DD-r2SCAN gives the Bi_Si–Te_Si complex in silicon-I (spin-polarized, total moment 0 μB at charge state +1 and 1 μB at charge state 0) (remark: it has rearranged away from the named sites; such barriers missed their lab check, and real ones can be far lower) an activation barrier for capture of an electron at charge +1, Marcus model of 0.09 eV.
ωB97M-V/SMD//B3LYP-D4 gives the aqueous reaction with reactants Br2 and Zn(OH)(SeH)(H2O)2 and products ZnBr(OH)(H2O)2 and SeHBr (un-ionized molecules at 1 M in pure water, without explicit solvation) (remark: checked against only a few measurements) a change in Gibbs energy on reaction at 25 °C of -122.8 kJ mol⁻¹ and an electronic energy change of the reaction of -121.9 kJ mol⁻¹.
LAK on r2SCAN geometries predicts that a Ga atom (bonded to 4 O; 3.73 Å from the defect) at interstitial H (charge -1; as a hydroxyl; nearest metals In at 2.5 Å, Ga at 2.7 Å, In at 2.8 Å, In at 2.8 Å and In at 3.1 Å) in a-In-Ga-O (cation ratio In:Ga = 3:1) (remark: such values missed their lab check; a learned potential made the glass; metals trap two of the electrons, and in HSE06 such forms are almost never as stable as charge +1) has a C_Q (e²qQ/h) of ⁷¹Ga of -12.2 MHz.
r2SCAN+rVV10 gives the band of the symmetric N-C stretch of CH3 bonded to N (the lower in wavenumber of 2 such; one mode per cell) at the reacting site after the step Hf(NMe2)4 → Hf(NMe2)3* + NMe2* on bare AlN(10-10) (0.9 nm² cell) (remark: the product may have lower forms) an average length of the stretching bonds of 1.477 Å and a longitudinal Cartesian force constant between the bonded atoms of 17.4 eV/Å².
transition-state theory on r2SCAN+rVV10 gives the etch step *AsH + HF(g) → F (on 1 Ga) + *AsH-H (HF splitting its H-F bond; once the site has reacted with 1 HF) on bare GaAs(110) (1.35 nm² cell) (remark: not checked against measurements) a common logarithm of the rate in s⁻¹ per empty site for crossing the barrier from the gas at 1 Torr and 250 °C of 0.5, a common logarithm of the rate in s⁻¹ per empty site for crossing the barrier from the gas at 1 Torr and 600 °C of 1.6, a log10 of the rate constant in s⁻¹ for passage from the adsorbed state through the TS at 25 °C of -7.6, a log10 of the rate constant in s⁻¹ for passage from the adsorbed state through the TS at 250 °C of 1.4 and a log10 of the rate constant in s⁻¹ for passage from the adsorbed state through the TS at 600 °C of 6.3.
RPBE on r2SCAN geometries gives Hf diffusion via vacancies in tantalum diboride (No. 191) (substitutional on the Ta site, paired with V_Ta) (remark: not checked against measurements; activation energies built on it missed their lab check) a migration barrier within the (001) plane of 6.18 eV, an upper bound on the barrier to 3D long-range migration, E_m of 8.69 eV and a maximum saddle-point energy of the dopant-moving jumps, with the lowest dopant–vacancy pair as zero of 6.18 eV.
detailed balance with unit sticking on RPBE//rev-vdW-DF2 gives CO on Al/Ru-terminated RuAl(110) (remark: the same calculation in rev-vdW-DF2 missed its lab check on binding energies) a base-10 logarithm of the desorption rate constant in s⁻¹ at 200 °C of -3.9, a base-10 logarithm of the desorption rate constant in s⁻¹ at 300 °C of -0.5 and a base-10 logarithm of the desorption rate constant in s⁻¹ at 400 °C of 1.8.
RPBE on r2SCAN+rVV10 geometries gives a short-circuited Ir(111)/Hf0.5Zr0.5O2(111)/Ir(111) capacitor with the film in the ferroelectric Pca2_1 phase (6 cation planes thick, ordered alloy, fcc Ir strained to fit the film, abrupt single-domain model, polarization counted from cubic fluorite, with 1/2 O removed and 1/2 F added for each outermost cation at its top interface, polarized away from the top interface) (remark: the same calculation in HSE06 missed its lab check) an electron injection barrier at the electrode from which the polarization points away of 1.61 eV, an n-type Schottky barrier with polarisation pointing towards the interface of 2.02 eV, a Φ_p (P pointing away from the interface) of 2.50 eV and a φ_Bp at the interface where P points from the film into the electrode of 2.10 eV.
RPBE//rev-vdW-DF2 predicts that AlI3 adsorbate on the Al-terminated θ-CuAl2(001) surface carrying 2.2 hfac nm⁻² (1.83 nm² cell, hfac: hexafluoroacetylacetonate) (remark: the same calculation in rev-vdW-DF2 missed its lab check on clean surfaces; the surface itself rearranges; the layer rearranges into a higher form than its reference, and a lower one may exist; an adsorbed state may be short-lived; the layer has a lower arrangement that the search missed; the search may have missed a lower arrangement of the layer) has an E_ads (negative if bound) of 0.89 eV.
rev-vdW-DF2 gives the band of the Si-O stretch of O bonded to Ga and Si (mixed with the Ga-O stretch of O bonded to Ga and Si; one mode per cell) at the reacting site after the step O-H* + SiMe3(NMe2) → O-SiMe3* + HNMe2 on amorphous InGaZnO4 with a surface OH density of 6.9 nm⁻² (computational cell 1.2 nm² in area) (remark: such values missed their lab check in r2SCAN+rVV10; one small patch, and a learned potential made the glass; the product may have lower forms) a ν̃_harm of 950 cm^-1.
r2SCAN predicts that an O atom (bonded to 2 In and 1 Zn; to 2 In and 2 Zn without the defect; 2.73 Å from the defect) at an O vacancy with one H 2.5 Å away (charge -1; as H on metal; the missing O was bonded to 2 In and 2 Zn; the metals nearest to the vacant site are In at 1.6 Å, In at 1.9 Å, In at 2.5 Å, Zn at 2.5 Å and Zn at 2.8 Å) in amorphous In-Ga-Zn-O (In:Ga:Zn = 5:1:6) (remark: not checked against measurements; a learned potential made the glass; it may ionize in a larger cell; metals trap two of the electrons, and in HSE06 such forms are almost never as stable as charge +1; includes a lasting rearrangement of the glass; without the cell's charged background, about 0.2 eV higher per unit of positive charge; with the core hole its sign may differ) has an initial-state chemical shift of the O 1s binding energy from its mean in the defect-free film of -0.09 eV and an O 1s binding energy shift without final-state effects, relative to the same atom in the absence of the defect of 0.04 eV.
r2SCAN gives N on O's site near the interface of amorphous SiO2 on amorphous InGaZnO4 (model 2) (a-InGaZnO4 side of interface 1, d = 1.5 Å) (remark: one site in one model; the glass itself may hold the carrier; the defect moves or rebonds away from this site; an unsure charge correction; the same calculation in HSE06 missed its lab check) a (+4/0) charge transition level above the a-InGaZnO4 VBM of 0.98 eV.
r2SCAN gives an O atom (bonded to 2 In and 2 Zn; 2.81 Å from the defect) at an O vacancy (charge 0; the missing O was bonded to 2 In and 2 Zn; nearest metals Zn at 1.4 Å, Zn at 1.5 Å, In at 2.4 Å, In at 2.6 Å and Zn at 3.6 Å) in amorphous In-Ga-Zn oxide (In:Ga:Zn = 3:1:1) (remark: such values missed their lab check; a learned potential made the glass) a ¹⁷O quadrupolar coupling constant C_Q of -2.93 MHz and a quadrupolar asymmetry parameter η_Q of 0.82.
DD-PBE0 on HSE06 geometries gives the Nb_Hf–N_i complex in monoclinic hafnium oxide (No. 14) (charge -1, spin 1/2, about C1 symmetry, nucleus: O with 3 Hf at 2.14 to 2.24 Å and 1 Nb at 2.23 Å, 2.23 Å from the atom with the most spin) (remark: this charge is never the stable one) a ¹⁷O hyperfine coupling (A_xx + A_yy + A_zz)/3 of -0.40 MHz, an axial component of the ¹⁷O hyperfine tensor, (A∥ − A_iso)/2 of -4.09 MHz, an oxygen-17 quadrupole coupling constant (QCC) of -1.02 MHz and a site spin magnetisation (Voronoi-cell integration) of 0.039 electrons.
r2SCAN+rVV10 gives the etch step (*Ge)(*GeH)2Ge• + FNO(g) → (*Ge)(*GeH)2GeF + NO(g) (the dangling bond taking F from FNO) on (110) surface of germanium with every outermost atom terminated by a single hydrogen atom (simulation box with 1.36 nm² in-plane area) a ZPE(separated products) − ZPE(separated reactants) of -0.02 eV.
RPBE on rescaled r2SCAN geometries predicts that P bound to the Ti vacancy in titanium carbide (No. 225) (remark: not checked against measurements; the lowest interstitial has a host atom off its site, which may take a high barrier to reach; in the undisturbed crystal it would dissolve less, bind to vacancies more strongly and perhaps move faster; the lone vacancy reconstructs, with host C displaced off the lattice sites) has a log₁₀(N_vac/N_host) for a trapped P fraction of 0.5 at T = 100 °C of -61.8, a log₁₀(N_vac/N_host) for a trapped P fraction of 0.5 at T = 400 °C of -34.0 and a log₁₀(N_vac/N_host) for a trapped P fraction of 0.5 at T = 800 °C of -21.1.
PBEsol on HSE06 geometries gives the Al_Si–La_Hf complex in hafnium silicate (No. 141) (charge -1, spin 1/2, about C1 symmetry, nucleus: La with 8 O at 2.30 to 2.48 Å, part of the defect, 4.8 Å from the atom with the most spin) (remark: the isotropic part lacks core polarization) an A_iso(¹³⁹La) of 26.6 MHz and an anisotropic ¹³⁹La hyperfine coupling constant b (A∥ = a + 2b) of 23.9 MHz.
r2SCAN gives a free-standing 1.18 nm diameter [110] nanowire of OsSi (Pm-3m) (36 atoms per repeat, as Os18Si18, 300 K, current along the wire) (remark: not checked against measurements; magnetic here, unlike the bulk, perhaps spuriously; functionals differ widely on its moments; its moments gain little, and may vanish with more k-points) a Sharvin conductance at a Fermi-level offset of -0.2 eV of 6.60 G₀, a Sharvin conductance at a Fermi-level offset of -0.1 eV of 7.75 G₀, a Sharvin conductance at a Fermi-level offset of +0.1 eV of 6.98 G₀ and a Sharvin conductance at a Fermi-level offset of +0.2 eV of 6.90 G₀.
harmonic transition-state theory on rev-vdW-DF2 predicts that (CH3)3CNH2* → (CH3)3CNH* + H* on Mo(110) precovered with 5.3 Br/nm² (slab area 1.12 × 10⁻¹⁴ cm² per cell) (remark: this method missed its lab check on clean surfaces' barriers; the layer rearranges into a higher form than its reference, and a lower one may exist; may be too fast, as any rise to the separated fragments isn't counted) has a log10 of the forward rate constant in s⁻¹ at 200 °C of 4.2, a log10 of the forward rate constant in s⁻¹ at 300 °C of 5.8 and a log10 of the forward rate constant in s⁻¹ at 400 °C of 7.0.
B3LYP-D4/C-PCM gives the third transition state in the aqueous cleavage of the Zr-O bond of Zr(OSiH3)2(OH)-OSiH3 (a cluster model of a silicate of Zr) by HF2⁻ (3 further explicit waters, etchant at 1 mol/L, a path on which the metal first binds the new group; at this point: H transfer) a Zr-O bond distance (bond to the leaving group) of 2.219 Å and an imaginary-mode frequency ν_i (magnitude) of 487 cm^-1.
rev-vdW-DF2 gives CH2C(OH)CHCO adsorbed on Rh(100) (remark: this method missed its lab check on binding energies) an adsorption free energy in the harmonic approximation at 200 °C and 10 Pa of -1.95 eV, an adsorption free energy in the harmonic approximation at 300 °C and 10 Pa of -1.63 eV and an adsorption free energy in the harmonic approximation at 400 °C and 10 Pa of -1.31 eV.
ωB97M-V//ωB97X-D3(BJ) predicts that the gas-phase dissociation PtHMe(cod)⁻ → PtMe(cod) + H⁻ (cod: 1,5-cyclooctadiene) (remark: not checked against measurements; the ion is at best metastable; a dipole-bound anion wouldn't show in this basis) has a dissociation energy at 0 K of 2.60 eV.
HSE06 (partly with r2SCAN force constants) + T-matrix gives the point defect Nb_Mg in rock-salt magnesium oxide (net charge +3 e) (remark: not checked against measurements; the defect's scattering is probably a little low; a charged defect's resonance can depend on the cell's size) a lowest phonon scattering resonance frequency (sharp or broad) from phase-shift analysis of 5.1 THz.
r2SCAN predicts that the nearest metal to an H on metal at an O vacancy holding one H (charge -1; with two electrons trapped on metals) in amorphous In-Ga-Zn-O (In:Ga:Zn = 1:4:1) (remark: such values missed their lab check; a learned potential made the glass; some sites may ionize in a larger cell; some sites include a lasting rearrangement of the glass; most sites are probably less stable than at charge +1) has a ⁷¹Ga nuclear quadrupole coupling constant C_Q (mean absolute value, 19 sites with Ga in that position) of 23.0 MHz, a minimum magnitude of C_Q(⁷¹Ga) over 19 such Ga sites of 8.9 MHz, an absolute ⁷¹Ga C_Q (highest of 19 sites where that metal is Ga) of 38.8 MHz, a 1σ spread in the absolute ⁷¹Ga quadrupole coupling constant C_Q across 19 sites where the atom is Ga of 8.5 MHz, a mean ⁷¹Ga quadrupolar coupling strength C_Q (magnitude) over 13 sites bonded to 3 O and 1 H of 22.9 MHz and a mean ⁷¹Ga quadrupolar coupling strength C_Q (magnitude) over 6 sites bonded to 4 O and 1 H of 23.0 MHz.